Computed values

Q: What does rev-vdW-DF2 give for a substitutional Cu atom in the top layer of Rh(100)?
A: The Cu z-coordinate relative to the top atoms of the clean slab (positive towards vacuum) is 0.01 Å, the displacement Δr of Cu from its nominal lattice site is 0.01 Å, the Cu–Rh nearest-neighbour distance is 2.64 Å, the atoms-in-molecules (AIM) charge of copper is 0.15 e and the maximum host-atom displacement is 0.02 Å.

Task: estimate the rev-vdW-DF2 result for one Cu atom filling a monovacancy 4.4 Å beneath the Mo(110) surface.
Answer: Cu z-coordinate relative to the top atoms of the clean slab (positive towards vacuum) -4.41 Å, displacement Δr of Cu from its nominal lattice site 0.04 Å, Cu–Mo nearest-neighbour distance 2.72 Å, atoms-in-molecules (AIM) charge of copper -0.33 e and maximum host-atom displacement 0.07 Å

Task: estimate the rev-vdW-DF2 result for one Cu atom filling a monovacancy 4.6 Å beneath the W(100) surface.
Answer: Cu z-coordinate relative to the top atoms of the clean slab (positive towards vacuum) -4.67 Å, displacement Δr of Cu from its nominal lattice site 0.03 Å, Cu–W nearest-neighbour distance 2.73 Å, atoms-in-molecules (AIM) charge of copper -0.23 e and maximum host-atom displacement 0.08 Å

Task: estimate the rev-vdW-DF2 result for Cu substituting for one Al atom in the top layer of Al/Ni-terminated NiAl(110).
Answer: Cu z-coordinate relative to the top atoms of the clean slab (positive towards vacuum) -0.12 Å, displacement Δr of Cu from its nominal lattice site 0.12 Å, Cu–Ni nearest-neighbour distance 2.52 Å, Cu–Al nearest-neighbour distance 2.82 Å, atoms-in-molecules (AIM) charge of copper -0.11 e and maximum host-atom displacement 0.06 Å